Simulation summary

Compound, Symmetry, System, Method, Remark, Result
gas-phase dissociation MoCp(allyl)(CO)2⁺ → MoCp(allyl)(CO) + CO⁺, -, -, ωB97M-V//ωB97X-D3(BJ), not checked against measurements; a ground state's spin is unsure, E_diss at 0 K 9.45 eV
the first transition state in the aqueous cleavage of the Hf-O bond of Hf(OH)3-OY(OH)2(H2O) (a cluster model of doped or mixed HfO2) by F⁻, -, "3 further explicit waters, etchant at 1 mol/L, a path on which the metal first binds the new group; at this point: Hf-F forms", B3LYP-D4/C-PCM, -, Hf–O_LG distance (LG: leaving group) 2.140 Å; magnitude of the imaginary frequency ν‡ 80 cm-1; interatomic distance r(Hf-F) for the developing bond 3.156 Å; entering group–reaction centre–leaving group angle 75 deg
"asymmetric CSL grain boundary in bcc Mo (Σ = 27, 35.4°, (1 4̄ 1)/(1̄1 4̄ 5)) with an C interstitial", -, "67 sites prescreened with a machine-learned potential, this one at rank 2 from the most stable, 0.79 solute atoms per square nanometre", LAK + Landauer transport, the same calculation in r2SCAN missed its lab check on pure metals' clean boundaries; the solute changed the boundary's structure, solute contribution to the specific grain boundary resistance 0.070 fΩ m²; ASR (area-specific resistance) 1.07 fΩ m²; mean electron reflection probability for incidence from the (1 4̄ 1) grain 56.0 %; mean electron reflection probability for incidence from the (1̄1 4̄ 5) grain 55.2 %; Landauer–Büttiker conductance per unit area 0.5217 ×10¹⁵ S/m²
"(Mg, Ge)-codoped w-GaN with Mg on 12.5% and Ge on 12.5% of cation sites", -, "cell and ions relaxed to zero stress, single Ga₃₆Mg₆Ge₆N₄₈ SQS cell", r2SCAN+rVV10, -, Ga effective coordination number 3.9; average bond length of Ga 1.942 Å; Ge effective coordination number 3.9; average bond length of Ge 1.880 Å; Mg effective coordination number 4.0; average bond length of Mg 2.036 Å
gaseous TiI3, -, name: titanium triiodide, ωB97X-D3(BJ), -, harmonic normal-mode frequency no. 1 of 6 counted from the lowest 43 cm-1; harmonic normal-mode frequency no. 2 of 6 counted from the lowest 45 cm-1; harmonic normal-mode frequency no. 3 of 6 counted from the lowest 60 cm-1; harmonic normal-mode frequency no. 4 of 6 counted from the lowest 169 cm-1; harmonic normal-mode frequency no. 5 of 6 counted from the lowest 365 cm-1; harmonic normal-mode frequency no. 6 of 6 counted from the lowest 366 cm-1
cleavage of the Ge–F bond in Ge(OH)₃-F by aqueous H₃PO₄, -, "3 additional explicit water molecules, 1 M etchant, associative mechanism", r2SCAN-D4/SMD//B3LYP-D4, this method missed its lab check, activation free energy at 25 °C (largest rise from the reactants or any earlier minimum) 38.0 kJ/mol; log10 of the pseudo-first-order Eyring rate constant per bond in s⁻¹ at 25 °C and 1 mol/L etchant 6.1
"m-HfO₂ (111) slab in vacuum (P21/c, 5 cation layers)", -, after adsorption of 3 NH₃ per 49 Å² on each of the two surfaces, one-shot HSE06 on r2SCAN+rVV10 orbitals and geometries, not checked against measurements, "surface formation energy (mean of both faces, relative to the crystal and free NH3 at 0 K) 0.49 J/m²; energy above the monoclinic bulk (space group P21/c), with NH₃ referenced to the free molecule at 0 K 149.9 meV per cation; binding energy per adsorbed NH₃ relative to the pristine film (negative for favorable binding) -0.866 eV"
"dissociative electron ionisation of an isolated SbF₄ molecule into SbF₃⁺, atomic fluorine and 2 outgoing electrons", -, -, CCSD(T)//ωB97X-D3(BJ), not checked against measurements, thermochemical threshold at 0 K 13.64 eV
Sn substituting for Co at the Σ11 (113)[11̄0] symmetric tilt grain boundary in fluorite CoSi₂, -, 1.07 solute atoms/nm², LAK + Landauer transport, the same calculation in r2SCAN missed its lab check on pure metals' clean boundaries; may not be converged, solute contribution to the specific grain boundary resistance 0.62 fΩ m²; ASR (area-specific resistance) 2.68 fΩ m²; average electron reflection coefficient 68.0 %; Landauer–Büttiker conductance per unit area 0.2540 ×10¹⁵ S/m²
a-InGaZnO (In:Ga:Zn = 2:1:2), -, "In atom (bonded to 5 O at 2.08 to 2.22 Å), quenched structure 1, no defects", HSE06 on r2SCAN geometries, "such values missed their lab check, which had only other elements; a learned potential made the glass", ¹¹⁵In nuclear quadrupole coupling constant (C_Q) 371 MHz
the reaction Al(N(CH3)2)2(Cp)* → Al(N(CH3)2)2* + (Cp)* on Al-terminated RuAl(100), -, -, harmonic transition-state theory on optB88-vdW//rev-vdW-DF2, the same calculation in rev-vdW-DF2 missed its lab check on barriers, "log10 k_fwd (s⁻¹) at 200 °C 9.3; log10 k_fwd (s⁻¹) at 300 °C 10.2; log10 k_fwd (s⁻¹) at 400 °C 10.8; log10 of the reverse rate constant in s⁻¹ at 300 °C, per site at unit coverages 9.7; base-10 logarithm of the reactive sticking coefficient at 300 °C 0.0"
pair of neutral He and Cu atoms in vacuum, -, lowest-energy electronic solution found, scalar-relativistic r2SCAN, -, gap from the lowest to the next electron configuration found with the atoms 0.05 Å apart 0.40 eV; gap from the lowest to the next electron configuration found with the atoms 0.07 Å apart 0.41 eV; gap from the lowest to the next electron configuration found with the atoms 0.1 Å apart 0.37 eV; gap from the lowest to the next electron configuration found with the atoms 0.125 Å apart 0.37 eV; gap from the lowest to the next electron configuration found with the atoms 0.15 Å apart 0.40 eV; gap from the lowest to the next electron configuration found with the atoms 0.2 Å apart 0.51 eV
adsorbate-free In₂O₃(111) in the bixbyite structure, -, "C atom (in C3H9Si; bonded to 3 H and Si; one of 3 alike) of reacted SiMe3Cl (split into C3H9Si (on O) and Cl (on In)), adsorbed at an areal density of 0.56/nm²", r2SCAN on r2SCAN+rVV10 geometries, other products may be lower, "Bader effective charge of carbon in the ground state -0.78 e; Bader charge on C in the core-hole state, including the charge of the hole -1.43 e; Bader electrons gained by the adsorbate upon core-hole creation (overestimates the charge transfer) 0.12; range of initial-state C 1s core-level shifts among like atoms (max − min) 0.08 eV"
"bare Ni(100) following sulfur adsorption, 16.7 × 10¹⁴ cm⁻² S added", -, "reaction 1/2 S2(g) → S(surface), 0.96 nm² surface cell", RPBE//r2SCAN+rVV10, "r2SCAN+rVV10 missed its lab check; a rebuilt layer, which a real surface needn't reach; its electronic state is in doubt", average reaction energy from zero to this coverage -1.66 eV; mean reaction energy between 12.5 nm⁻² and this coverage -1.21 eV
amorphous SiO2 with 4.1 OH per nm², -, "band of the antisymmetric Si-Cl stretch of Cl bonded to Si (one mode per cell) at the reacting site after the step O-H* + SiHCl3 → O-SiHCl2* + HCl, 1.5 nm² cell", r2SCAN+rVV10, "one small patch, and a learned potential made the glass; the product may have lower forms", "average length of the stretching bonds 2.037 Å; interatomic force constant along the bond axis, from the Cartesian Hessian 15.4 eV/Å²"
the coincidence interface of Rh(111) with O-terminated α-quartz SiO2(0001), -, "matched at 13:4 surface cells, rotated by 13.9°, SiO2 strained by -1.5% and -1.5%", DFT (r2SCAN), this method missed its lab check; an idealized interface; the bare oxygen-rich face may have a lower form; the clean interface may be only metastable, "work of adhesion 3.69 J/m²; ideal work of separation, with no transfer of interfacial atoms between the faces 3.97 J/m²"
BO* → B* + O* on the Si-terminated PtSi(011) surface (b < a < c setting), -, -, r2SCAN+rVV10//rev-vdW-DF2, the same calculation in rev-vdW-DF2 missed its lab check, energy barrier for the surface reaction from the adsorbed initial state 2.69 eV
H_i in the interfacial region of Si₂N₂O on Si(001), -, "site in a-Si₂N₂O at 4.5 Å from interface no. 2, bound to 1 N in the +1 state and to 2 Si in the -1 state", DFT (r2SCAN), one site in one model; shallow levels aren't counted; its depth differs with its charge, stable charge state throughout the Si band gap 1 e
pair of neutral Ni and Ru atoms in vacuum, -, "lowest-energy state found, with respect to the isolated atoms", scalar-relativistic r2SCAN, not checked against measurements, interatomic potential energy U(r) at r = 1.3 Å 22.83 eV; interatomic potential energy U(r) at r = 1.4 Å 12.82 eV; interatomic potential energy U(r) at r = 1.5 Å 6.769 eV; interatomic potential energy U(r) at r = 1.6 Å 2.808 eV; interatomic potential energy U(r) at r = 1.8 Å -1.225 eV; interatomic potential energy U(r) at r = 2 Å -2.427 eV
gas-phase ion-pair formation e⁻ + IrCp(PF3) → IrCp⁺ + PF3⁻ + e⁻, -, -, r2SCAN-D4//ωB97X-D3(BJ), not checked against measurements; a ground state's spin is unsure, thermochemical threshold at 0 K 9.84 eV
Ir_6 on one layer of hexagonal BN (h-BN), -, lowest-energy flat-lying configuration, r2SCAN+rVV10, the flat form isn't level, "d_min(Ir-Ir) in the cluster 2.39 Å; shortest interatomic distance to B in the surface 2.31 Å; overall charge state of the cluster from Bader charge analysis 0.03 e; net spin magnetization of the cluster by Hirshfeld partitioning 6.0 μB; adhesion energy of the cluster to the support, without cluster relaxation energy (positive = attractive) 1.99 eV"
Pt₉Cu₃B₅, "P6̄2m, hexagonal", r2SCAN lattice parameters and atomic positions, LAK, -, average Fermi velocity 5.04 ×10⁵ m/s
"hydroxylated monoclinic ZrO2(-111), with 4.5 bridging OH per nm²", -, "surface Zr atom (bonded to 7 O, and to O of the adsorbate; 1.2 Å below the adsorbate-free surface's top heavy atom) beside the adsorbed product of the step OH* + MeSO3H → O3SMe* + H2O, coverage 0.75 per nm²", r2SCAN on r2SCAN+rVV10 geometries, the product may have lower forms, "Bader effective charge of zirconium in the ground state 2.71 e; Bader charge on Zr in the core-hole state, including the charge of the hole 2.75 e"
the reaction NH* + O* → OH* + N* on Ru(10-15), -, -, harmonic transition-state theory on optB88-vdW//rev-vdW-DF2, the same calculation in rev-vdW-DF2 missed its lab check on barriers, "base-10 logarithm of the per-site forward rate constant in s⁻¹ at 200 °C and unit coverages 5.9; base-10 logarithm of the per-site forward rate constant in s⁻¹ at 300 °C and unit coverages 7.1; base-10 logarithm of the per-site forward rate constant in s⁻¹ at 400 °C and unit coverages 8.0; log10 of the reverse rate constant in s⁻¹ at 300 °C, per site at unit coverages 7.7"
N occupying the oxygen site in a-Ga₂O₃, -, "charge -1, as a nitride ion, with N bonded to Ga at 1.84 Å, Ga at 1.84 Å, Ga at 1.89 Å", DFT (r2SCAN), a learned potential made the glass, wavenumber of the highest harmonic normal mode of the defect in a frozen host 849 cm-1; Bader effective charge of that N -1.64 e
F on O's site in amorphous In-Zn oxide (In:Zn = 2:1), -, "at an O site originally bonded to Zn at 1.96 Å, Zn at 2.04 Å, In at 2.13 Å, In at 2.20 Å, Fermi level at the conduction band minimum, against ½F2 and ½O2", HISS, a learned potential made the glass; not checked against measurements; one site in one model, E^f (q = +1) -0.91 eV
insertion SiHCl₃(g) + SiF₂(g) → SiHF₂SiCl₃(g), -, -, ωB97X-D3(BJ), -, "reaction entropy ΔSr (298 K, 1 bar) -155.3 J/(mol K); ZPE correction to ΔH_rxn 6.3 kJ/mol"
pair of neutral Sc and Rh atoms in vacuum, -, "lowest-energy state found, with respect to the isolated atoms", scalar-relativistic Hartree-Fock, not checked against measurements, interatomic potential energy U(r) at r = 0.25 Å 9793.0 eV; interatomic potential energy U(r) at r = 0.3 Å 6537.6 eV; interatomic potential energy U(r) at r = 0.35 Å 4387.9 eV; interatomic potential energy U(r) at r = 0.4 Å 3059.9 eV; interatomic potential energy U(r) at r = 0.45 Å 2205.6 eV; interatomic potential energy U(r) at r = 0.5 Å 1627.0 eV
a Si dangling bond (backed by two O and one Si) near the interface of SiO2 on Si(001) (model 2), -, "0.9 Å into the amorphous SiO2 from interface 1, total charge 0, reaction: Si-H → bare Si + H on a nearby anion", r2SCAN + transition-state theory with a kT/h prefactor, one path at one site in one model; a route with other bond changes is lower; the same calculation in HSE06 missed its lab check, "common logarithm of the forward rate coefficient in s⁻¹, with zero-point correction, at 125 °C -30.8; common logarithm of the forward rate coefficient in s⁻¹, with zero-point correction, at 400 °C -12.7; decadic logarithm of the ZPVE-corrected rate constant of the reverse reaction in s⁻¹ at 125 °C 3.1; decadic logarithm of the ZPVE-corrected rate constant of the reverse reaction in s⁻¹ at 400 °C 7.3"
one N atom replacing one O atom in a-InGaZnO₄ cooled at a rate of 3 K ps⁻¹, -, "charge 0, with N bonded to Ga at 1.89 Å, Zn at 1.94 Å, In at 2.20 Å, Zn at 2.26 Å", DFT (r2SCAN), a learned potential made the glass, Bader effective charge of that N -1.21 e
amorphous MoN with one Mo atom replaced by Si, -, averaged over the different sites, RPBE on r2SCAN geometries, not checked against measurements; a learned potential made the glass; some hops don't start from their lowest state; sites were chosen for an easy hop of the host's atom, migration barrier into a neighboring Mo vacancy 0.88 eV
hcp Ru(0001) / 7.3 N atoms per nm² / CsCl-type NiAl(110) junction, -, "stacking listed from the bottom, 13:7 coincidence supercell, up to 1.1% strain, close-packed rows aligned", DFT (r2SCAN), this method missed its lab check; an idealized interface; the parted faces rebuild; a lower structure may exist, minimum work of separation 2.58 J/m²